## short-circuited TiN(111)/Pca2_1-Hf0.5Zr0.5O2(001)/TiN(111) heterostructure with each electrode terminated by its Ti plane, 8 cation planes thick, ordered alloy, rock-salt TiN strained to fit the film, abrupt single-domain model, polarization counted from cubic fluorite, with Ti in place of all the outermost cations at its top interface, at the top electrode
PBEsol on r²SCAN+rVV10 geometries results
remark: the same calculation in r2SCAN+rVV10 missed its lab check; sensitive to spin; includes any change in the interface's bonding
Φn(P away from electrode) − Φn(P toward electrode): 0.52 eV